Simulation summary

crystal	space group	method	Ce³⁺ Stokes shift [eV]
Ca$_{2}$P$_{2}$Se$_{6}$	P2$_{1}$/c, No. 14	PBEsol ΔSCF	0.45
Sr$_{3}$H$_{2}$(BH$_{4}$)$_{2}$F$_{2}$	C2/m, No. 12	PBEsol ΔSCF	0.42
Ca$_{2}$(PF$_{6}$)$_{2}$ClF	P$\bar{1}$, No. 2	PBEsol ΔSCF	0.14
CaP$_{2}$SO$_{9}$	P2$_{1}$, No. 4	PBEsol ΔSCF	0.13